## NaAuO in I4/mmm
DFT (PBE) results
net moment: 0.00 μB/atom

## O4UY in Fddd
DFT (PBE) results
net moment: 0.17 μB/atom

## SrEu(HF2)2F2 in P4mm
r2SCAN meta-GGA results
remark: the magnetic order is undecided
net moment: 0.70 μB/atom

## BaCo2O4 in Ima2
PBE+U results
net moment: 0.00 μB/atom

## Hf4Ir3Os in Im-3m
r2SCAN meta-GGA results
net moment: 0.00 μB/atom

## Ruddlesden-Popper Ba2SnO4 in I4/mmm
r2SCAN+rVV10 results
net moment: 0.00 μB/atom

## Li2MgS2 in P42/mcm
r2SCAN meta-GGA results
net moment: 0.00 μB/atom

## MgS3Sr2 in P-3m1
r2SCAN+rVV10 results
net moment: 0.00 μB/atom

## CrF6LiV in P42nm
r2SCAN+rVV10 results
remark: the magnetic order is undecided
net moment: 0.67 μB/atom

## KMnO2 in C2/m
r2SCANh results
net moment: 0.00 μB/atom

## PbSO4 in Cmcm
r2SCAN+rVV10 results
net moment: 0.00 μB/atom

## BeBrH2N in C2221
r2SCAN+rVV10 results
net moment: 0.00 μB/atom

## SrIr2B2 in I4/mmm
DFT (PBE) results
net moment: 0.00 μB/atom

## F6GaKMg2 in R3m
r2SCAN meta-GGA results
net moment: 0.00 μB/atom

## KLuMn2Te4 in Cm
r2SCAN meta-GGA results
net moment: 0.00 μB/atom

## H5NiSr2 in Pmn21
r2SCAN meta-GGA results
net moment: 0.00 μB/atom